First-principles data

Ag₃Zn₄ [P6₃/m, #176]
functional: r2SCAN
Im ε_inter at ħω = 0.5 eV: 132
Im ε_inter at ħω = 0.75 eV: 78
Im ε_inter at ħω = 1 eV: 35
Im ε_inter at ħω = 1.25 eV: 20
Im ε_inter at ħω = 1.5 eV: 12
Im ε_inter at ħω = 2 eV: 7.1

CoIr₇ [Fm3̄m, #225]
functional: r2SCAN
Im ε_inter at ħω = 3 eV: 17
Im ε_inter at ħω = 5 eV: 8.4

ScPd₂Cd [Fm3̄m, #225]
functional: r2SCAN
Im ε_inter at ħω = 3 eV: 11
Im ε_inter at ħω = 5 eV: 8.6

Y₂Zr₃Ni₂ [C2/m, #12]
functional: r2SCAN
Im ε_inter at ħω = 3 eV: 13
Im ε_inter at ħω = 5 eV: 6.7

TaNb₂Al₂ [P4/mbm, #127]
functional: r2SCAN
Im ε_inter at ħω = 0.5 eV: 58
Im ε_inter at ħω = 0.75 eV: 35
Im ε_inter at ħω = 1 eV: 28
Im ε_inter at ħω = 1.25 eV: 24
Im ε_inter at ħω = 1.5 eV: 22
Im ε_inter at ħω = 2 eV: 18

Hf₃RuAl₃Ge₂ [P6̄2m, #189]
functional: r2SCAN
Im ε_inter at ħω = 0.5 eV: 41
Im ε_inter at ħω = 0.75 eV: 36
Im ε_inter at ħω = 1 eV: 26
Im ε_inter at ħω = 1.25 eV: 22
Im ε_inter at ħω = 1.5 eV: 17
Im ε_inter at ħω = 2 eV: 26

Nb₂VW [Fm3̄m, #225]
functional: r2SCAN
Im ε_inter at ħω = 3 eV: 20
Im ε_inter at ħω = 5 eV: 17

ZnGaSn [F4̄3m, #216]
functional: r2SCAN
Im ε_inter at ħω = 3 eV: 5.0
Im ε_inter at ħω = 5 eV: 3.1

Tl2Ag2Se3S [C2]
functional: r²SCAN+rVV10
Im ε_inter at ħω = 3 eV: 4.7
Im ε_inter at ħω = 5 eV: 6.3

V₃Cr₂B₆ [Cmmm, #65]
functional: r2SCAN
Im ε_inter at ħω = 0.5 eV: 86
Im ε_inter at ħω = 0.75 eV: 49
Im ε_inter at ħω = 1 eV: 39
Im ε_inter at ħω = 1.25 eV: 32
Im ε_inter at ħω = 1.5 eV: 24
Im ε_inter at ħω = 2 eV: 20

MoPd4Pt [P2/m]
functional: r2SCAN
Im ε_inter at ħω = 0.5 eV: 124
Im ε_inter at ħω = 0.75 eV: 95
Im ε_inter at ħω = 1 eV: 68
Im ε_inter at ħω = 1.25 eV: 54
Im ε_inter at ħω = 1.5 eV: 46
Im ε_inter at ħω = 2 eV: 34

AgIn₁₂Bi₃ [P4/mmm, #123]
functional: r2SCAN
Im ε_inter at ħω = 0.5 eV: 161
Im ε_inter at ħω = 0.75 eV: 105
Im ε_inter at ħω = 1 eV: 76
Im ε_inter at ħω = 1.25 eV: 51
Im ε_inter at ħω = 1.5 eV: 40
Im ε_inter at ħω = 2 eV: 21

Ta₃Cr₈Ga [P3m1, #156]
functional: r2SCAN
Im ε_inter at ħω = 0.5 eV: 85
Im ε_inter at ħω = 0.75 eV: 58
Im ε_inter at ħω = 1 eV: 55
Im ε_inter at ħω = 1.25 eV: 43
Im ε_inter at ħω = 1.5 eV: 36
Im ε_inter at ħω = 2 eV: 34

Nb2Ru3Zn2 [C2/m]
functional: r2SCAN
Im ε_inter at ħω = 0.5 eV: 53
Im ε_inter at ħω = 0.75 eV: 28
Im ε_inter at ħω = 1 eV: 27
Im ε_inter at ħω = 1.25 eV: 26
Im ε_inter at ħω = 1.5 eV: 26
Im ε_inter at ħω = 2 eV: 32

BaSrMg₂In₂ [P3̄m1, #164]
functional: r2SCAN
Im ε_inter at ħω = 3 eV: 12
Im ε_inter at ħω = 5 eV: 3.0

Nb₅Mo₄Ru [P4/mmm, #123]
functional: r2SCAN
Im ε_inter at ħω = 3 eV: 21
Im ε_inter at ħω = 5 eV: 20

Zr₄InN₂ [Cmcm, #63]
functional: r2SCAN
Im ε_inter at ħω = 3 eV: 13
Im ε_inter at ħω = 5 eV: 7.6

Y6Mg5Sb [Cmmm]
functional: r2SCAN
Im ε_inter at ħω = 0.5 eV: 35
Im ε_inter at ħω = 0.75 eV: 26
Im ε_inter at ħω = 1 eV: 26
Im ε_inter at ħω = 1.25 eV: 25
Im ε_inter at ħω = 1.5 eV: 28
Im ε_inter at ħω = 2 eV: 19

ordered Mg₂.₅Zn₀.₅Rh₂ [P4/mmm, #123]
functional: r2SCAN
Im ε_inter at ħω = 3 eV: 8.9
Im ε_inter at ħω = 5 eV: 4.9

CsCl-type MgRh [Pm3̄m, #221]
functional: r2SCAN
Im ε_inter at ħω = 3 eV: 8.5
Im ε_inter at ħω = 5 eV: 6.0

VRu₃ [P6₃/mmc, #194]
functional: r2SCAN
Im ε_inter at ħω = 3 eV: 34
Im ε_inter at ħω = 5 eV: 10

VFePdPt [I4̄m2, #119]
functional: r2SCAN
Im ε_inter at ħω = 0.5 eV: 67
Im ε_inter at ħω = 0.75 eV: 37
Im ε_inter at ħω = 1 eV: 32
Im ε_inter at ħω = 1.25 eV: 38
Im ε_inter at ħω = 1.5 eV: 40
Im ε_inter at ħω = 2 eV: 31

Mg8IrCu2 [C2/m]
functional: r2SCAN
Im ε_inter at ħω = 3 eV: 9.0
Im ε_inter at ħω = 5 eV: 2.9

MgPd14Zn [P4/mmm]
functional: r2SCAN
Im ε_inter at ħω = 3 eV: 10
Im ε_inter at ħω = 5 eV: 5.3